Simulation summary

* ZnCdO2 (P3m1): TPSS (remark: doubtful: it includes the strain energy of another functional's geometry) energy relative to the P-4m2 phase 17.67 meV per atom
* Co2TaCu (P4/mmm), at the lattice parameters of TiTaCo2: PBE (remark: doubtful) ħω_p,c 4.957 eV
* AlSb, (001) biaxial strain, ε = +1%: PBE (remark: doubtful) CBM effective mass 0.16 m_0; vs expt.: unstrained AlSb (zincblende, F-43m): electron mass 0.39 m_e
* wurtzite MgO (P63mc), at the lattice parameters of ZnO: PET-OMAD-S (machine-learned potential) Hill shear modulus 49.32 GPa, isotropic Young's modulus in the Voigt–Reuss–Hill (VRH) scheme 130.5 GPa, second-order elastic constant C11 199.8 GPa, second-order elastic constant C12 103.2 GPa, second-order elastic constant C13 77.66 GPa, second-order elastic constant C33 189.8 GPa; vs expt.: MgO (periclase, Fm-3m): shear modulus 131 GPa (298 K, VRH aggregate from single-crystal moduli); unstrained MgO (rock-salt, Fm-3m): Young's modulus 300 GPa
* SnHfO4 (P-4m2): PBE lattice constant a 3.597 angstrom, length of lattice vector c 5.413 angstrom, mass density 8.565 g/cm3, nearest-neighbor distance averaged over all atoms 2.051 angstrom
* YLaO3 (P3m1), (11-20) biaxial strain, ε = -3.6%: PBEsol average ε_∞ 4.740, static refractive index n(0) averaged over directions 2.177
* HfSiGe2O8 (P-1): MACE-MPA-0 (machine-learned potential) Hill shear modulus 128.1 GPa, isotropic Young's modulus in the Voigt–Reuss–Hill (VRH) scheme 321.1 GPa, Poisson's ratio ν_H in the Hill approximation 0.253, v_L (polycrystal) 7.606 km/s, transverse acoustic velocity v_T in polycrystalline form 4.373 km/s, Θ_D (elastic) 673.1 K
* TiSi (Cmmm), (100) biaxial strain, ε = +2.4%: PBE electronic density of states near the Fermi level (within about 0.2 eV) 0.582 states/eV per atom, elastic strain energy 10.13 meV per atom, mean in-plane normal stress in the tension-positive convention 4.404 GPa
* Ta3HfC4 (Pm-3m), pressure: 2.5 GPa: PBE (remark: doubtful) electronic density of states near the Fermi level (within about 0.2 eV) 0.284 states/eV per atom
* Al4AsSb3 (Cm): GLLB-SC CBM effective mass 0.30 m_0
* VSnLa3O8 (Cmcm): PBE+U maximum local spin moment 0.000 μ_B
* V3Te4 (P63/m): PBE calculated energy gap 0.00 eV